{"formula": "Ti8C2N3", "sg": "C2/m", "xc": "PBEsol", "lowest zone-center optical phonon frequency (negative if imaginary) [1/cm]": 226.4}
{"formula": "Ba4GeBr4", "sg": "C2/m", "xc": "PBEsol", "lowest zone-center optical phonon frequency (negative if imaginary) [1/cm]": 33.68}
{"formula": "Sc5Cu4Al", "sg": "P4/mmm", "xc": "PBEsol", "lowest zone-center optical phonon frequency (negative if imaginary) [1/cm]": 68.03}
{"formula": "Ta8Pt", "sg": "I4/mmm", "xc": "PET-OMat-S (machine-learned potential)", "lowest zone-center optical phonon frequency (negative if imaginary) [1/cm]": 86.98}
{"formula": "RbAgHgTe2", "sg": "C2/m", "xc": "PET-OMAD-S (machine-learned potential)", "lowest zone-center optical phonon frequency (negative if imaginary) [1/cm]": 17.71}
{"formula": "Ti5In4Al", "sg": "P4/mmm", "xc": "SevenNet-l3i5 (machine-learned potential)", "lowest zone-center optical phonon frequency (negative if imaginary) [1/cm]": 40.82}
{"formula": "Y4Ag2ZnAl", "sg": "R-3m", "xc": "PBEsol", "lowest zone-center optical phonon frequency (negative if imaginary) [1/cm]": 54.67}
{"formula": "ZrSe5", "sg": "Cmcm", "xc": "vdW-DF2", "lowest zone-center optical phonon frequency (negative if imaginary) [1/cm]": 19.48}
{"formula": "Au7Ag5", "sg": "C2/m", "xc": "PET-OMAD-S (machine-learned potential)", "lowest zone-center optical phonon frequency (negative if imaginary) [1/cm]": 46.18}
{"formula": "TiPd4Ni3Ge4", "sg": "P-42m", "xc": "MACE-MPA-0 (machine-learned potential)", "lowest zone-center optical phonon frequency (negative if imaginary) [1/cm]": 44.76}
{"formula": "Zr6AuAg", "sg": "I4/mmm", "xc": "PET-OMat-S (machine-learned potential)", "lowest zone-center optical phonon frequency (negative if imaginary) [1/cm]": 69.84}
{"formula": "TiNbMo4", "sg": "Cmmm", "xc": "PET-OMat-S (machine-learned potential)", "lowest zone-center optical phonon frequency (negative if imaginary) [1/cm]": 176.4}
{"formula": "SrAuBiSe3", "sg": "P21/m", "xc": "PBEsol", "lowest zone-center optical phonon frequency (negative if imaginary) [1/cm]": 18.81}
{"formula": "Hf2ZrTiN2", "sg": "Amm2", "xc": "MACE-MPA-0 (machine-learned potential)", "lowest zone-center optical phonon frequency (negative if imaginary) [1/cm]": 44.13}
{"formula": "ZrPtZnIn", "sg": "F-43m", "xc": "SevenNet-l3i5 (machine-learned potential)", "lowest zone-center optical phonon frequency (negative if imaginary) [1/cm]": 66.71}
{"formula": "Y2Ni3Cu", "sg": "P63/mmc", "xc": "PET-OMat-S (machine-learned potential)", "lowest zone-center optical phonon frequency (negative if imaginary) [1/cm]": 69.83}
{"formula": "MoRh4", "sg": "I4/m", "xc": "SevenNet-l3i5 (machine-learned potential)", "lowest zone-center optical phonon frequency (negative if imaginary) [1/cm]": 108.6}
{"formula": "Co3NiAl3", "sg": "R3m", "xc": "MEAM (force field)", "remark": "doubtful: it relaxed to a cell whose proportions differ from the given one's by over 8%", "lowest zone-center optical phonon frequency (negative if imaginary) [1/cm]": 81.74}
{"formula": "NaIrS2", "sg": "P-3m1", "xc": "PET-MAD-S 1.6+D3(BJ) (machine-learned potential)", "lowest zone-center optical phonon frequency (negative if imaginary) [1/cm]": 150.1}
{"formula": "AcHO2", "sg": "P21/m", "xc": "MACE-MPA-0 (machine-learned potential)", "lowest zone-center optical phonon frequency (negative if imaginary) [1/cm]": 88.20}
{"formula": "BaIr4Ge6", "sg": "I-42m", "xc": "SevenNet-0 (machine-learned potential)", "lowest zone-center optical phonon frequency (negative if imaginary) [1/cm]": 49.04}
{"formula": "Co2SnGe", "sg": "P21/c", "xc": "PBEsol", "lowest zone-center optical phonon frequency (negative if imaginary) [1/cm]": 90.62}
{"formula": "Gd2ZrO5", "sg": "Cmcm", "xc": "rigid-ion Morse (force field)", "lowest zone-center optical phonon frequency (negative if imaginary) [1/cm]": 63.16}
{"formula": "Mg2Ir3Zn6", "sg": "C2/m", "xc": "PET-OMAD-S (machine-learned potential)", "lowest zone-center optical phonon frequency (negative if imaginary) [1/cm]": 53.39}
{"formula": "Cd3Hg2Te5", "sg": "Imm2", "xc": "Stillinger-Weber (force field)", "lowest zone-center optical phonon frequency (negative if imaginary) [1/cm]": 37.83}
{"formula": "TiPd4", "sg": "I4/m", "xc": "PET-MAD-S 1.6 (machine-learned potential)", "lowest zone-center optical phonon frequency (negative if imaginary) [1/cm]": 115.9}
{"formula": "Ca3Mg2Ag", "sg": "P4/mmm", "xc": "PET-OMat-S (machine-learned potential)", "lowest zone-center optical phonon frequency (negative if imaginary) [1/cm]": 61.68}
{"formula": "ZrTi3Ge2", "sg": "I4mm", "xc": "PBEsol", "lowest zone-center optical phonon frequency (negative if imaginary) [1/cm]": 115.2}
{"formula": "Pt2Cu5Ge", "sg": "Pbam", "xc": "PBEsol", "lowest zone-center optical phonon frequency (negative if imaginary) [1/cm]": 50.71}
{"formula": "MnSi2", "sg": "I4/mmm", "xc": "r2SCAN", "lowest zone-center optical phonon frequency (negative if imaginary) [1/cm]": 284.4}
{"formula": "half-Heusler TaCoSn", "xc": "PET-OMat-S (machine-learned potential)", "lowest zone-center optical phonon frequency (negative if imaginary) [1/cm]": 173.1}
{"formula": "ZnSnBi2", "sg": "I-42d", "xc": "PET-OMat-S (machine-learned potential)", "lowest zone-center optical phonon frequency (negative if imaginary) [1/cm]": 33.78}